At the DFT-PBEsol level, H$_{\mathrm{O}}$ (next to 1 Sn and 2 Ti) in TiSn$_{2}$O$_{4}$ (P4$_{2}$/mbc) (1 out of 16) (remark: doubtful: the moment doesn't fit the electron count, so bands are partly filled on this k-mesh) shows a net spin magnetic moment per cell of 0.555 μ_B and a maximum atom-resolved spin moment of 0.248 μ_B.

At the r2SCAN+rVV10 level, Sn$_{\mathrm{V}}$ in AlVSc$_{2}$O$_{6}$ (R3) (1 out of 4) shows a net spin magnetic moment per cell of 7 μ_B and a maximum atom-resolved spin moment of 1.787 μ_B.

According to DFT-r2SCAN, Na substituting for Ga in delafossite CuGaO2 (R-3m) (25% Na) has a net spin magnetic moment per cell of 2 μ_B and a maximum atom-resolved spin moment of 0.339 μ_B.

At the DFT-r2SCAN level, Sb$_{\mathrm{Se}}$ in Cd$_{3}$S$_{2}$Se (Fdd2) (1 out of 4) (remark: doubtful: the moment doesn't fit the electron count, so bands are partly filled on this k-mesh) shows a net spin magnetic moment per cell of 0.778 μ_B and a maximum atom-resolved spin moment of 0.242 μ_B.

According to optB86b-vdW, V$_{\mathrm{Zn}}^{0}$ (site 2 of 5) in ordered Mg$_{0.375}$Zn$_{0.625}$O (R3m) (48 atoms per supercell) has a net spin magnetic moment per cell of 1.902 μ_B and a maximum atom-resolved spin moment of 0.329 μ_B.

At the r2SCAN+D3(BJ) level, V$_{\mathrm{Al}}^{0}$ in Al$_{2}$InNP$_{2}$ (Imm2) (30 atoms per supercell) shows a net spin magnetic moment per cell of 1 μ_B and a maximum atom-resolved spin moment of 0.348 μ_B.

At the DFT-PBEsol level, As substituting for Ge in Sr3GeO (Imma) (1 in 8) (remark: doubtful) shows a net spin magnetic moment per cell of 0.470 μ_B and a maximum atom-resolved spin moment of 0.012 μ_B.

At the DFT-PBEsol level, Li$_{\mathrm{i}}^{0}$ in HfSrO$_{3}$ (R$\bar{3}$) (30 atoms per supercell) (remark: doubtful: the k-mesh, or the interpolation on it, may be too coarse) shows a net spin magnetic moment per cell of 0.125 μ_B and a maximum atom-resolved spin moment of 0.007 μ_B.

At the DFT-PBEsol level, V$_{\mathrm{Ga}}^{0}$ (site 2 of 2) in Ga$_{2}$HgSe$_{3}$Te (P1) (35 atoms per supercell) shows a net spin magnetic moment per cell of 1 μ_B and a maximum atom-resolved spin moment of 0.268 μ_B.

According to TM, chlorine substituting for sulfur (next to 2 Hf and 1 Zr) in a sheet of HfZrTiS6 (8.33% Cl-doped) (remark: doubtful) has a net spin magnetic moment per cell of 0.333 μ_B and a maximum atom-resolved spin moment of 0.127 μ_B.

According to DFT-PBEsol, Si$_{\mathrm{Ga}}$ (site 3 of 3) in ordered Ga$_{0.875}$Al$_{0.125}$As (R3) (1 out of 14) (remark: doubtful: the moment doesn't fit the electron count, so bands are partly filled on this k-mesh) has a net spin magnetic moment per cell of 0.846 μ_B and a maximum atom-resolved spin moment of 0.072 μ_B.

According to DFT-r2SCAN, As substituting for Se in CdZn3S3Se (Pmm2) (1 in 4) (remark: doubtful) has a net spin magnetic moment per cell of 0.263 μ_B and a maximum atom-resolved spin moment of 0.062 μ_B.